Calculated properties

* unsupported (100) nanosheet comprising 8 cationic layers of t-Hf0.5Zr0.5O2 (P42/nmc), top and bottom each with 2 replacement(s) of one O by 2 F per 37 Å² cell, alternating atomic layers of Hf and Zr, (hkl) in the 3.6 × 3.6 × 5.2 Å setting: r²SCAN+rVV10 (remark: not checked against measurements; it may have no barrier to the lower form; only metastable) average bond length d of surface F atoms with 1 cation neighbor 1.89 Å, average Bader charge of surface F bonded to 1 cation -0.66 e, mean surface M–(μ_3-F) bond distance 2.30 Å, Bader partial charge averaged over surface fluorine atoms bridging 3 cations -0.78 e, mean surface M–(μ_3-O) bond distance 2.09 Å, Bader partial charge averaged over surface oxygen atoms bridging 3 cations -1.29 e